Simulation summary

| Formula | Case | Functional | Result |
|---|---|---|---|
| GaN | gallium–nitrogen divacancy (V(Ga)–V(N)), charge -1, spin 1/2, about C1 symmetry, nucleus: Ga with 4 N at 1.93 to 1.95 Å, 1.93 Å from the atom with the most spin | PBEsol on HSE06 geometries | ⁶⁹Ga quadrupole coupling constant -9.52 MHz; local spin population from Voronoi analysis 0.001 electrons |
| monoclinic Ga2O3 | carbon–carbon complex (C(O)–C(O)), charge -1, spin 1/2, on the O site with 3 Ga at a mean 1.87 Å and the O site with 3 Ga at a mean 1.87 Å, about C2h symmetry, nucleus: Ga with 5 O at 1.96 to 2.25 Å and 1 C at 1.99 Å, 1.99 Å from the atom with the most spin, mean of 2 alike | hybrid DFT (HSE06) | ⁶⁹Ga quadrupole coupling constant -49.5 MHz; electric field gradient asymmetry parameter 0.43; local spin population from Voronoi analysis 0.001 electrons; spin-up minus spin-down s occupation in the atom's PAW sphere -0.005 electrons; p-projected spin magnetization within the atom's PAW sphere -0.002 electrons; d-orbital spin population in the atom's PAW sphere 0.003 electrons |